compound & space group & system & theory & result \\
\hline
ordered SnS$_{0.5}$Se$_{0.5}$ & Amm2 & (001) biaxial strain, ε = -3% & rev-vdW-DF2 & maximum distance from Sn to its first-shell neighbors 2.900 angstrom; lattice strain Δd/d$_0$ of the (001) planes 1.399 % \\
antiperovskite Ca3SnO & Pm-3m & - & HSE & computed electronic band gap 0.24 eV \\